Computed values

Task: estimate the rev-vdW-DF2//r2SCAN+rVV10 result for the reaction SiCl4(g) → SiCl3* + Cl* (dissociative adsorption) at the two atoms of one dimer (bare Si and bare Si) on 2×1-reconstructed Si(001), otherwise H-terminated (2.36 nm² cell) (remark: not checked against measurements).
Answer: adsorption energy before reaction, E(adsorbed) − E(separated) -0.39 eV and reaction energy relative to the separated reactants -2.47 eV

Q: What does ωB97M-V//r2SCAN+rVV10 give for the etch step (*NH)2(*O)SiF + CH3F(g) → (*NH)(*O)SiF2 + *NH(CH3) (CH3F breaking the Si-N back bond; NH in place of two of the site's O neighbours) on α-cristobalite SiO2(101) with 4.9 single silanols per nm² (1.63 nm² cell) (remark: not checked against measurements)?
A: The E_ads of the reactant prior to reaction (more negative = stronger binding) is -0.48 eV, the reaction energy from the separated reactants to the product is 0.10 eV and the best-site reaction energy, ΔEr, with the separated reactants as the zero of energy is -0.52 eV.